La2MgCu2 in P4/mbm, tetragonal, r2SCAN structure by r2SCAN+SOC + Boltzmann transport with a constant mean free path (remark: the same calculation in r2SCAN missed its lab check) → Hall carrier density at 295 K from the absolute value of the average Hall coefficient 3.82 ×10²² cm⁻³, ratio of Hall mobility to mean free path (in nm) at 295 K 0.978 cm2/V·s
La3Ni4Si4 in Immm, r2SCAN structure, axes a < b < c by PBEsol + Boltzmann transport with a constant mean free path (remark: the same calculation in r2SCAN missed its lab check) → Hall carrier density at 295 K from the absolute value of the average Hall coefficient 5.68 ×10²² cm⁻³, ratio of Hall mobility to mean free path (in nm) at 295 K 0.746 cm2/V·s
V2IrB2 in Pnnm, orthorhombic, r2SCAN structure, axes c < a < b by r2SCAN + Boltzmann transport with a constant mean free path (remark: this method missed its lab check; the bands' parts of the mean Hall coefficient nearly cancel, so unequal scattering could change even its sign; so anisotropic that a polycrystal's value can lie far from the mean) → Hall carrier density at 295 K from the absolute value of the average Hall coefficient 9.30 ×10²² cm⁻³, ratio of Hall mobility to mean free path (in nm) at 295 K 0.497 cm2/V·s
Zr2InN in P63/mmc, hexagonal, r2SCAN structure by r2SCAN + Boltzmann transport with a constant mean free path (remark: this method missed its lab check) → Hall carrier density at 295 K from the absolute value of the average Hall coefficient 1.86 ×10²² cm⁻³, ratio of Hall mobility to mean free path (in nm) at 295 K 1.87 cm2/V·s